With r2SCAN+rVV10, we obtain for Sr2TiSiO6 (space group P212121) a heat of formation of -3.37 eV per atom. With r²SCAN, we obtain for aluminum tantalate (space group Cm) (without spin polarization) a ρ_calc of 6.44 g cm⁻³ and an atomization energy per atom of 6.84 eV per atom. In the lab, AlTaO4 (alumotantite, Pbcn) shows a density of 7.47 g/cm³. With HSE06, we obtain for chalcopyrite MgSiN2 (space group I-42d) a calculated bandgap energy of 4.75 eV. Measurements on MgSiN2 (Pna21) find a band gap of 5.6 eV (X-ray emission and absorption). With r²SCAN, we obtain for Sc2WO5 (space group P42/m) a net spin moment of 0.00 μB per atom. With r²SCAN, we obtain for YThFe₂Rh₂GeSi₃ (space group P4mm) a mean atomic volume of 16.8 Å^3/atom. Calculations on Be₆SiC₄ (space group P-4m2) with r²SCAN yield a ρ_calc of 2.66 g cm⁻³, a formation energy ΔEcp relative to the most competing phases of 49 meV/atom and an atomization energy per atom of 5.51 eV per atom. Calculations on GaNbTe₃ (space group Cmc2₁) with r2SCAN+rVV10 yield a mean atomic volume of 28.2 Å^3/atom. With diffusion Monte Carlo on cohesion (with LDA's fixed nodes), we obtain for AlO(NO₃) (space group I-4) a DMC cohesive energy of 4.56 eV per atom. With r2SCAN+rVV10, we obtain for In2GeTe4 (space group P3) a heat of formation of -0.31 eV per atom. With r²SCAN, we obtain for Cd2BeO3 (space group P-421m) a heat of formation of -1.75 eV per atom. Calculations on silver bromide (space group P-42₁m) with r²SCAN yield a heat of formation of -0.43 eV per atom. In the lab, AgBr (Fm-3m) shows a formation enthalpy of -100.37 kJ/mol (298 K). With PBEsol+DMFT at 600 K with a fixed double counting, paramagnetic, we obtain for NiPd₅ (space group C2/m) (double counting: fixed, bands: pbesol, kelvin: 600) a DMFT gap in the paramagnetic phase of 0.0 eV, a DMFT mass enhancement 1/Z of 1.49, a Sommerfeld parameter γ per f.u. in dynamical mean-field theory (DMFT) of 45.3 mJ/(mol K²), a max. long-lived local moment mz (DMFT, PM phase) of 0.72 Bohr magnetons and a max. local √⟨m_z²⟩ (DMFT) of 1.07 Bohr magnetons. With r²SCAN, we obtain for ScCrS₃ (space group P6₃22) a heat of formation of -1.57 eV per atom. With r²SCAN, we obtain for Pd2InF7 (space group P2/m) a ρ_calc of 4.99 g cm⁻³, a formation energy ΔEcp relative to the most competing phases of 92 meV/atom, an atomization energy per atom of 3.55 eV per atom and a density of states at the Fermi level of 0.11 per eV per atom. With r²SCAN, we obtain for Be₃SiB₂ (space group P3₁) a formation energy ΔEcp relative to the most competing phases of 17 meV/atom. With r2SCANh, we obtain for LiMnSb (space group P4/nmm) a site magnetic moment (max.) of 4.26 Bohr magnetons and a spontaneous magnetization of 0.00 T.